Crystal  Symmetry  Case  Functional  Remark  Result
amorphous SiCN:H dielectric whose H atomic fraction is 39% (represented by Si36N22C28H54)  -  reaction Si-H + H2 → Si-H + H2 of one molecule with one Si-H bond, 3-bond average, typical sites  rev-vdW-DF2 on r²SCAN+rVV10 geometries  the same calculation in r2SCAN+rVV10 missed its lab check on reaction energies; the glass is a bond-switching model; an exchange, so it measures only a rearrangement of the glass  net reaction energy (zero at infinitely separated molecule and glass, byproduct evolved as free gas, exothermic negative) 0.00 eV
dissociation of adsorbed CHCCHCO into adsorbed CHCCHC and O on Rh(111)  -  -  rev-vdW-DF2  this method missed its lab check  activation energy (Ea) relative to the adsorbed reactant state 1.66 eV; energy of the activated complex relative to the reactant in the gas phase -2.46 eV
amorphous Ta2O5 surface bearing 4.7 OH groups per nm²  -  reaction O-H* + HfCl4 → O-HfCl3* + HCl at a full inhibitor layer of (dimethylamino)trimethylsilane (bound by SiMe3(NMe2) + H* → SiC3H9* + C2H7N; 3.9 per nm²), less one molecule per cell,, 10 Pa gas pressure, 1.27 nm² cell  transition-state theory on rev-vdW-DF2//r²SCAN+rVV10  not checked against measurements; one patch of a glass that a learned potential made; the slab has a lower form; with estimated vibrations  kB T² d ln k/dT for the reaction from the adsorbed state at 250 °C 0.92 eV; log10 of the rate constant from the adsorbed state in s⁻¹ at 250 °C 4.3; log10(k_rev/s⁻¹) at 250 °C 11.9; log10 of the reactive uptake coefficient at 250 °C -7.7
indium arsenide  F-43m  under [110] uniaxial tensile stress  r2SCAN  -  separation of the indium–arsenic neighbours most extended by the load at 12.5% applied tensile strain 2.759 Å; separation of the indium–arsenic neighbours most extended by the load at 15% applied tensile strain 2.785 Å; separation of the indium–arsenic neighbours most extended by the load at 17.5% applied tensile strain 2.812 Å; separation of the indium–arsenic neighbours most extended by the load at 20% applied tensile strain 2.839 Å; separation of the indium–arsenic neighbours most extended by the load at 22.5% applied tensile strain 2.864 Å; separation of the indium–arsenic neighbours most extended by the load at 25% applied tensile strain 2.885 Å
Si4O5N2 with an amorphous structure  -  one Xe atom, site of lowest insertion energy in one supercell, nearest atom of the unperturbed glass 2.12 Å from its center, tightest contact Xe–O 3.06 Å, thermal motion neglected  r²SCAN+rVV10  a learned potential made the glass; bonds of the glass change  net charge on the Xe atom by Bader partitioning 0.04 e; maximum atomic displacement of the glass 1.71 Å; strain energy stored in the glass 0.28 eV; residual deformation energy of the host after guest removal 0.13 eV
Pd–Sn pair (neutral atoms, isolated)  -  lowest electronic state found, head-on collision, vs. center-of-mass energy  scalar-relativistic LDA  not checked against measurements  minimum internuclear distance at a collision energy of 1 eV 1.849 Å; minimum internuclear distance at a collision energy of 3 eV 1.787 Å; minimum internuclear distance at a collision energy of 10 eV 1.652 Å; minimum internuclear distance at a collision energy of 30 eV 1.465 Å; minimum internuclear distance at a collision energy of 100 eV 1.212 Å; minimum internuclear distance at a collision energy of 300 eV 0.961 Å
hydrogen-covered GaN(000-1)  -  reaction GaCH3(g) + H* → GaH(CH3)* (insertion in a surface bond) at a surface N atom, 0.75 ML H coverage, 1.05 nm² surface cell  rev-vdW-DF2//r²SCAN+rVV10  not checked against measurements  adsorption energy before reaction (negative if bound) -1.13 eV; reaction energy with the separated reactants as the zero of energy, to the product -1.20 eV
near-interface oxygen vacancy in a-Al2O3/a-InGaZnO4  -  2.0 Å into the amorphous Al2O3 from interface 1, total charge +2, reaction: H in the O vacancy + H on a nearby anion → the vacancy + H2  r²SCAN + harmonic transition-state theory  one path at one site in one model; only H's modes are counted; no tunnelling; not checked against measurements  factor by which the forward reaction is faster with hydrogen than with deuterium at 125 °C 3.5; factor by which the forward reaction is faster with hydrogen than with deuterium at 400 °C 2.3; kinetic isotope effect on the reverse rate constant, kH/kD, at 125 °C 2.4; kinetic isotope effect on the reverse rate constant, kH/kD, at 400 °C 2.1
AlIn3As4  P-43m  B_i, ordered alloy, under the most favorable growth conditions for the defect, Δμ_B = -0.12 eV relative to the elemental phase  r²SCAN+rVV10 with HSE06 band edges  a lower state may be missing; not checked against measurements  E_form at the VBM (q = +3) 2.79 eV; E_form at the VBM (q = +2) 2.99 eV; E_form at the VBM (q = +1) 2.84 eV; E_form at the VBM (q = -1) 5.30 eV; defect formation energy at mid-gap 3.36 eV
Be-doped rutile TiO2 with 1 Be replacing Ti and 1 O vacancy per 16 formula units  -  lowest-energy arrangement identified, zero stress, space group P1, ideal rutile cell setting with a ≤ b  LDA  not checked against measurements; the rutile cell is partly reconstructed; the rutile cell can't hold a distortion that may lower it; undoped rutile TiO2 comes out much too soft; includes local shifts around the defects  average polar displacement of Ti along a 0.004 Å; average Ti polar off-centering along b 0.007 Å; c component of the average Ti polar displacement 0.039 Å
amorphous 3:2:1 indium-gallium-zinc oxide  -  O atom (of those within 4 Å) whose 1s level changes most at an O vacancy (charge 0)  LAK ΔSCF on r²SCAN geometries  not checked against measurements; a learned potential made the glass; some sites may ionize in a larger cell; some sites aren't minima in HSE06  mean O 1s core-level binding-energy shift over 8 sites (relative to the O mean in the defect-free film) -0.19 eV; ΔBE(O 1s) relative to the O mean in the defect-free film (min of 8 sites) -1.25 eV; highest of 8 site-resolved oxygen 1s binding-energy shifts, with the oxygen mean in the defect-free film taken as zero 0.80 eV; O 1s binding energy shift scatter (1σ, 8 sites) 0.62 eV
vanadium trialuminide  I4/mmm  v_Al, Al(4d) site in the D0_22 phase  r2SCAN  its electronic state is unsure  point-defect relaxation volume from a 256-site supercell calculation -4.2 Å³; distance from the vacancy to the nearest Al atom 2.45 Å
*CHOH → *HCO + *H on RuAl(100) (Al-terminated)  -  -  harmonic transition-state theory on RPBE//rev-vdW-DF2  -  lg(k_fwd/s⁻¹) at 200 °C 7.5; lg(k_fwd/s⁻¹) at 300 °C 8.4; lg(k_fwd/s⁻¹) at 400 °C 9.1; log10 of the reverse rate coefficient in s⁻¹ per surface site at 300 °C, for unit coverages of the reacting species -0.1
a free-standing (110) film of 8 cation layers cut from polar orthorhombic (Pca21) Hf0.5Zr0.5O2  -  polar axis c, Hf and Zr in alternate planes, with 3 × (O replaced by 2 F) on each face per 37 Å² cell  r²SCAN+rVV10  not checked against measurements; it may have no barrier to the lower form; only metastable  mean bond distance from surface O to its 3 nearest-neighbor cations 2.06 Å; average Bader charge of 3-fold coordinated surface O -1.29 e
vacancy-compensated Sb-doped Pca2₁ ZrO2, Sb on 18.8% of cation sites and vacancies on 4.69% of O sites  -  zero pressure, one Zr26Sb6O61 SQS  HSE06  not checked against measurements  theoretical E_gap (counting any defect levels) 3.5 eV
dissociation of adsorbed cyclo[CCCH2CHCHCHCHCH] into cyclo[CCCH2CCHCHCHCH]* and H* on Al/Ir-terminated IrAl(110)  -  -  harmonic transition-state theory on r²SCAN+rVV10//rev-vdW-DF2  the same calculation in rev-vdW-DF2 missed its lab check on barriers  lg(k_fwd/s⁻¹) at 200 °C 1.4; lg(k_fwd/s⁻¹) at 300 °C 3.4; lg(k_fwd/s⁻¹) at 400 °C 4.9; log10 of the reverse rate coefficient in s⁻¹ per surface site at 300 °C, for unit coverages of the reacting species 7.4